Be₁₁Cu₂Mn₃ (Pm3̄m, cubic) by r2SCAN → maximum local moment m_max 2.91 μB, magnetisation μ0M 0.69 T, magnitude of the spin polarisation P at the Fermi energy 13 %, energy of the lowest non-ferromagnetic order relative to the ferromagnetic state 92 meV per magnetic atom
Co₂FeMn (Pmm2, orthorhombic) by OFR2 → maximum local moment m_max 2.38 μB, magnetisation μ0M 0.00 T, magnitude of the spin polarisation P at the Fermi energy 0.00 %
MoO₅V₂ (C2/c, monoclinic) by r2SCAN+U → maximum local moment m_max 1.44 μB, magnetisation μ0M 0.82 T, magnitude of the spin polarisation P at the Fermi energy 100 %, energy of the lowest non-ferromagnetic order relative to the ferromagnetic state 22 meV per magnetic atom
AcCoNi2 (R-3m) by r2SCAN → maximum local moment m_max 1.99 μB, magnetisation μ0M 0.00 T, magnitude of the spin polarisation P at the Fermi energy 0.00 %, energy of the lowest non-ferromagnetic order relative to the ferromagnetic state -23.8 meV per magnetic atom
Ca₄O₁₄Ru₃Sb (R3̄m, rhombohedral) by r2SCAN → maximum local moment m_max 1.43 μB, magnetisation μ0M 0.00 T, energy of the lowest non-ferromagnetic order relative to the ferromagnetic state -72 meV per magnetic atom
Cr₂RuS₅ (P1̄, triclinic) by r2SCAN+rVV10 → maximum local moment m_max 2.61 μB, magnetisation μ0M 0.00 T, magnitude of the spin polarisation P at the Fermi energy 0.00 %, energy of the lowest non-ferromagnetic order relative to the ferromagnetic state -18 meV per magnetic atom
ScGa2CrSe6 (Pmn21) by r2SCAN+rVV10 → maximum local moment m_max 2.94 μB, magnetisation μ0M 0.00 T, energy of the lowest non-ferromagnetic order relative to the ferromagnetic state -2 meV per magnetic atom
IrLa₂O₆Pd (P1̄, triclinic) by r2SCAN → maximum local moment m_max 0.44 μB, magnetisation μ0M 0.00 T, energy of the lowest non-ferromagnetic order relative to the ferromagnetic state -6 meV per magnetic atom
Fe6CoGe (R-3m) by r2SCAN → maximum local moment m_max 2.93 μB, magnetisation μ0M 2.18 T, magnitude of the spin polarisation P at the Fermi energy 37 %, energy of the lowest non-ferromagnetic order relative to the ferromagnetic state 47 meV per magnetic atom
Mn₄SnY (F4̄3m, cubic) by r2SCAN → maximum local moment m_max 3.64 μB, magnetisation μ0M 0.00 T, magnitude of the spin polarisation P at the Fermi energy 0.00 %, energy of the lowest non-ferromagnetic order relative to the ferromagnetic state -132 meV per magnetic atom
Be₂Mn₉Nb₆Zr₂ (P6̄m2, hexagonal) by r2SCAN → maximum local moment m_max 3.06 μB, magnetisation μ0M 0.11 T, magnitude of the spin polarisation P at the Fermi energy 7 %, energy of the lowest non-ferromagnetic order relative to the ferromagnetic state -113 meV per magnetic atom
Bi₂FeTe₅Zn (P3̄m1, trigonal) by r2SCAN+rVV10 → maximum local moment m_max 3.37 μB, magnetisation μ0M 0.00 T
Cr₈O₁₆Rb (P4/n, tetragonal) by r2SCAN → maximum local moment m_max 1.88 μB, magnetisation μ0M 0.71 T, magnitude of the spin polarisation P at the Fermi energy 100 %, energy of the lowest non-ferromagnetic order relative to the ferromagnetic state 17 meV per magnetic atom
Ir₂O₇Sn (Pm, monoclinic) by r2SCAN+rVV10 (remark: the magnetic order is undecided) → maximum local moment m_max 0.63 μB, magnetisation μ0M 0.03 T, magnitude of the spin polarisation P at the Fermi energy 2 %, energy of the lowest non-ferromagnetic order relative to the ferromagnetic state -15 meV per magnetic atom
Ba₂Mo₂N₄Sn (P2₁, monoclinic) by r2SCAN (remark: the magnetic order is undecided) → maximum local moment m_max 0.06 μB, magnetisation μ0M 0.00 T, magnitude of the spin polarisation P at the Fermi energy 3 %, energy of the lowest non-ferromagnetic order relative to the ferromagnetic state 2 meV per magnetic atom
Co₆Pd₃Se₈ (R3̄m, rhombohedral) by r2SCAN → maximum local moment m_max 1.71 μB, magnetisation μ0M 0.00 T, magnitude of the spin polarisation P at the Fermi energy 0.00 %, energy of the lowest non-ferromagnetic order relative to the ferromagnetic state -108 meV per magnetic atom
Co₅Pd₃ (P4/mmm, tetragonal) by r2SCAN → maximum local moment m_max 2.18 μB, magnetisation μ0M 1.25 T, magnitude of the spin polarisation P at the Fermi energy 64 %, energy of the lowest non-ferromagnetic order relative to the ferromagnetic state 13 meV per magnetic atom
C₆Nb (R3̄m, rhombohedral) by r2SCAN (remark: the magnetic order is undecided) → maximum local moment m_max 0.75 μB, magnetisation μ0M 0.22 T, magnitude of the spin polarisation P at the Fermi energy 37 %, energy of the lowest non-ferromagnetic order relative to the ferromagnetic state 0.0 meV per magnetic atom
K3NaRu2O8 (C2/c) by r2SCAN → maximum local moment m_max 0.79 μB, magnetisation μ0M 0.00 T, energy of the lowest non-ferromagnetic order relative to the ferromagnetic state -5 meV per magnetic atom
MnFeSc2O6 (P21/m) by r2SCAN+U → maximum local moment m_max 3.84 μB, magnetisation μ0M 0.00 T, energy of the lowest non-ferromagnetic order relative to the ferromagnetic state -137 meV per magnetic atom
La2Fe3Sn5 (Pmma) by r2SCAN (remark: the magnetic order is undecided) → maximum local moment m_max 2.93 μB, magnetisation μ0M 0.40 T, magnitude of the spin polarisation P at the Fermi energy 14 %, energy of the lowest non-ferromagnetic order relative to the ferromagnetic state 1 meV per magnetic atom
CoGe₂Mn (P2₁/m, monoclinic) by r2SCAN → maximum local moment m_max 3.43 μB, magnetisation μ0M 0.00 T, magnitude of the spin polarisation P at the Fermi energy 0.00 %, energy of the lowest non-ferromagnetic order relative to the ferromagnetic state -8 meV per magnetic atom
ScFe6Si6 (P6/mmm) by PBEsol → maximum local moment m_max 1.27 μB, magnetisation μ0M 0.00 T, magnitude of the spin polarisation P at the Fermi energy 0.00 %, energy of the lowest non-ferromagnetic order relative to the ferromagnetic state -14 meV per magnetic atom
MnTe₃Y (Cmcm, orthorhombic) by HSE06+D3 (remark: the magnetic order is undecided) → maximum local moment m_max 4.25 μB, magnetisation μ0M 0.36 T, energy of the lowest non-ferromagnetic order relative to the ferromagnetic state 50 meV per magnetic atom
Lu2Co3NiTl2 (Pmm2) by r2SCAN (remark: the magnetic order is undecided) → maximum local moment m_max 1.87 μB, magnetisation μ0M 0.43 T, magnitude of the spin polarisation P at the Fermi energy 27 %, energy of the lowest non-ferromagnetic order relative to the ferromagnetic state -1 meV per magnetic atom
Cu₂O₅Zr (I4/mcm, tetragonal) by r2SCAN → maximum local moment m_max 0.24 μB, magnetisation μ0M 0.18 T, magnitude of the spin polarisation P at the Fermi energy 43 %, energy of the lowest non-ferromagnetic order relative to the ferromagnetic state 40 meV per magnetic atom
Ni₉O₁₀ (P1̄, triclinic) by r2SCAN+U → maximum local moment m_max 1.66 μB, magnetisation μ0M 0.00 T, energy of the lowest non-ferromagnetic order relative to the ferromagnetic state -68 meV per magnetic atom
BaCrMnO₆ (P1, triclinic) by r2SCAN+U (remark: the magnetic order is undecided) → maximum local moment m_max 2.63 μB, magnetisation μ0M 0.14 T, energy of the lowest non-ferromagnetic order relative to the ferromagnetic state -2 meV per magnetic atom
O₂Sc₂Sr (P4/nmm, tetragonal) by r2SCAN (remark: the magnetic order is undecided) → maximum local moment m_max 0.06 μB, magnetisation μ0M 0.02 T, magnitude of the spin polarisation P at the Fermi energy 3 %
Ca₃IrO₅ (P1̄, triclinic) by r2SCAN (remark: the magnetic order is undecided) → maximum local moment m_max 0.51 μB, magnetisation μ0M 0.10 T, energy of the lowest non-ferromagnetic order relative to the ferromagnetic state 2 meV per magnetic atom
CuMnSc2O5 (P-6m2) by r2SCAN+U (remark: the magnetic order is undecided) → maximum local moment m_max 3.19 μB, magnetisation μ0M 0.00 T
Cd₄Fe₆Te₁₃ (I4̄3m, cubic) by r2SCAN → maximum local moment m_max 3.39 μB, magnetisation μ0M 0.00 T, energy of the lowest non-ferromagnetic order relative to the ferromagnetic state -314 meV per magnetic atom